{"formula": "bare Ir(111)", "case": "surface Ir atom (bonded to H and 9 Ir; level with the adsorbate-free surface's top heavy atom; one of 2 alike) beside reacted SiH2(NEt2)2 (split into C8H20N2Si (on Ir) and 2 × H (on Ir)), coverage 0.63 per nm²", "xc": "r²SCAN on r²SCAN+rVV10 geometries", "remark": "other products may be lower", "ground-state q_Bader(Ir) [e]": -0.04, "net Bader charge of the core-ionized iridium atom, core-hole charge included [e]": -0.19}
{"formula": "niobium nitride", "sg": "P-6m2", "case": "vacancy-mediated migration of iridium, occupying the Nb lattice site, associated with a missing Nb atom", "xc": "r2SCAN", "Bader charge on Ir at the saddle point [e]": 0.40, "Ir magnetic moment at the saddle point [μ_B]": 0.41, "defect relaxation volume in the saddle-point configuration [Å³]": -0.2, "shortest Ir–N separation in the transition-state geometry [Å]": 1.88}